HSE predicts that arsenic replacing aluminum in alpha-Al2O3 (R-3c) (overall spin moment 0 μB when the defect charge is 0, 1 μB when it is -1) has a generalized coordinate change ΔQ, charge states 0/-1 of 4.90 amu^½ Å and a maximum atomic displacement between charge states 0 and -1 of 0.53 Å.

HISS gives the complex formed by niobium replacing hafnium and silicon replacing hafnium in baddeleyite-type HfO2 (overall spin moment 0 μB when the defect charge is +1, 1 μB when it is 0) a generalized coordinate change ΔQ, charge states +1/0 of 1.43 amu^½ Å and a maximum atomic displacement between charge states +1 and 0 of 0.11 Å.

HISS gives the complex formed by arsenic replacing silicon and phosphorus replacing carbon in 4H-SiC (C on h and Si on k, m = 0 μB at charge +2, m = 1 μB at charge +1, q = +2 in a metastable configuration) (remark: the same atoms are lower as another defect; one charge is never the lowest (negative U); the pair isn't bound at some charges) a generalized coordinate change ΔQ, charge states +2/+1 of 2.27 amu^½ Å and a maximum atomic displacement between charge states +2 and +1 of 0.24 Å.